Computed values

ordered MgI1.25Br0.75 (Cm), ultrathin sheet, 2 layers; PBE+D3(BJ); energy of cleavage: 0.21 J m-2
YCl3 (C2/m), ultrathin sheet, 2 layers; r2SCAN+D3(BJ); energy of cleavage: 0.16 J m-2
VS2 (P-3m1), ultrathin sheet, 1 layer; PBE+D3(BJ); energy of cleavage: 0.64 J m-2
InTe (P6_3/mmc), ultrathin sheet, 1 layer; r2SCAN+rVV10; energy of cleavage: 0.22 J m-2
SnSTe (P3m1), ultrathin sheet, 1 layer; r2SCAN+D3(BJ); energy of cleavage: 0.32 J m-2
BN (Fmm2), ultrathin sheet, 2 layers; rev-vdW-DF2; energy of cleavage: 0.37 J m-2
orthorhombic GeS, ultrathin sheet, 4 layers; rVV10; energy of cleavage: 0.52 J m-2
TiS2 (P-3m1), ultrathin sheet, 2 layers; PBE+D3(BJ); energy of cleavage: 0.55 J m-2